Simulation summary

Compound & Case & Theory & Remark & Result \\
\hline
substitutional Co at an Al site of the coincidence interface joining Al-terminated θ-phase CuAl$_2$(001) to N-terminated WC-structured TaN(0001) & one impurity atom per 1.08 nm², near-coincidence match of 3:15 surface cells, in-plane rotation 15°, misfit accommodated by straining TaN 0.1% and -3.7% & RPBE & not checked against measurements; an idealized interface, with no sites tried inside the TaN & energy change on moving the solute from a substitutional site in bulk CuAl$_2$ to the most stable segregation site -1.21 eV \\
Mo on a Cu site at the Σ5 (310)[001] symmetric tilt grain boundary of θ-phase CuAl$_2$ & Cu substitutional site, 2.0 Å off the boundary plane, 1 solute/0.91 nm² & DFT-r2SCAN & not checked against measurements; a lower, rearranged form isn't counted; may depend strongly on the coverage & ΔE$_{seg}$ from a substitutional site in bulk CuAl$_2$ (negative = attractive) -0.14 eV \\